Simulation summary

When C3H3MnNaO6 (P213) is calculated with r2SCAN+U+rVV10, the net magnetic moment is 0.00 μB/atom.
We ran r2SCAN meta-GGA on Ti4Pd5Ag (P4/mmm) and found that its net magnetic moment is 0.00 μB/atom.
We ran r2SCAN meta-GGA on Mg6VH16 (Fm-3m) and found that its net magnetic moment is 0.00 μB/atom.
When Cs2PuO2Cl4 (C2/m) is calculated with r2SCAN+U, the net magnetic moment is 0.22 μB/atom.
When Fe3Sn2S2 (R-3m) is calculated with r2SCAN meta-GGA, the net magnetic moment is 1.05 μB/atom.
When HgFeBr4 (P-42c) is calculated with r2SCAN+U+rVV10, the net magnetic moment is 0.00 μB/atom.
We ran r2SCAN+rVV10 on Nb3Br8 (R-3m) and found that its net magnetic moment is 0.00 μB/atom.
We ran r2SCAN+rVV10 on Gd2YTe4 (P2/m) and found that its net magnetic moment is 0.00 μB/atom.
We ran r2SCAN meta-GGA on Y2Co3CuGe4 (P-4m2) and found that its net magnetic moment is 0.00 μB/atom.
We ran r2SCAN meta-GGA on Hf6Fe5Ni (Immm) and found that its net magnetic moment is 0.00 μB/atom.
When AlRuF6 (R-3) is calculated with r2SCAN meta-GGA, the net magnetic moment is 0.12 μB/atom.
When NiPt4Cu (P4/mmm) is calculated with r2SCAN meta-GGA, the net magnetic moment is 0.32 μB/atom.
When Ti2VTe4 (C2/m) is calculated with r2SCAN+rVV10, the net magnetic moment is 0.14 μB/atom.
We ran r2SCAN+rVV10 on Rb3BiPu2Se6 (C2/m) and found that its net magnetic moment is 0.00 μB/atom.
When Co2IrPd (R-3m) is calculated with r2SCAN meta-GGA, the net magnetic moment is 1.24 μB/atom.
When Mg3TiPt4 (P4/mmm) is calculated with r2SCAN meta-GGA, the net magnetic moment is 0.09 μB/atom.
When TlRuV2O8 (C2/m) is calculated with r2SCAN meta-GGA, the net magnetic moment is 0.00 μB/atom.
We ran r2SCAN+rVV10 on Ba2Ga (I4/mmm) and found that its net magnetic moment is 0.03 μB/atom.
When Y2CoAl3 (R-3m) is calculated with r2SCAN meta-GGA, the net magnetic moment is 0.00 μB/atom.
When Y2MgCo (P4/mmm) is calculated with r2SCAN meta-GGA, the net magnetic moment is 0.26 μB/atom.
When Sc5Ga2Sn (I4/mcm) is calculated with r2SCAN meta-GGA, the net magnetic moment is 0.10 μB/atom.
We ran r2SCAN meta-GGA on Sc4FeAu3 (P4/mmm) and found that its net magnetic moment is 0.13 μB/atom.
When Pb2Cu2Br7 (C2/m) is calculated with r2SCAN+rVV10, the net magnetic moment is 0.00 μB/atom.
When ordered VI0.5Cl2.5 (P1) is calculated with r2SCAN+U+rVV10, the net magnetic moment is 0.00 μB/atom.